Within r2SCAN+rVV10, a parallel bilayer of H-MoTe2 in AbA BcB stacking (under a vertical pressure of 4 GPa, sites lettered from the bottom, anions in capitals) (remark: not checked against measurements) is found to have an electron transfer from the lower layer to the upper of 3.58 ×10¹² cm⁻².
a parallel bilayer of WS2 in AbA BcB stacking (under a vertical pressure of 8 GPa, sites lettered from the bottom, anions in capitals) was studied in r2SCAN+rVV10 (remark: not checked against measurements), where its electron transfer from the lower layer to the upper equals 5.52 ×10¹² cm⁻².
Within r2SCAN+rVV10, a parallel bilayer of MoS2 in AbA BcB stacking (at -1% biaxial strain, sites lettered from the bottom, anions in capitals) (remark: not checked against measurements) is found to have an electron transfer from the lower layer to the upper of 1.59 ×10¹² cm⁻².